Simulation summary

Q: What does PBE0@PBE give for NaNbS3 (R3m)?
A: The computed bandgap energy is 2.0 eV.